Calculated properties

TASK gives a Si vacancy near the interface of SiO2 on relaxed Si0.5Ge0.5(001) (1.8 Å into the Si0.5Ge0.5 from interface 2, at a site bonded to 1 Ge + 1 O + 2 Si) (remark: one site in one model; not converged with the cell's size; the same calculation in HSE06 missed its lab check) an ε(0/-1) − E_VBM, Si₀.₅Ge₀.₅ of 0.10 eV and an ε(-1/-2) − E_VBM, Si₀.₅Ge₀.₅ of 0.65 eV.